First-principles data

non-crystalline InGaZnO₄ formed by cooling at 3 kelvin per picosecond, Zn atom (bonded to 4 O; to 5 O without the defect; 2.49 Å from the defect) at an O vacancy holding one H (charge -1; as H on metal; the missing O was bonded to 1 In, 1 Ga and 2 Zn; nearest metals Ga at 1.7 Å, Zn at 1.9 Å, In at 2.4 Å, Zn at 2.5 Å and Ga at 3.5 Å) / HSE06 on r2SCAN geometries (remark: such values missed their lab check; a learned potential made the glass; it may ionize in a larger cell; metals trap two of the electrons, and in HSE06 such forms are almost never as stable as charge +1) / ⁶⁷Zn NMR quadrupolar coupling parameter C_Q: -38.1 MHz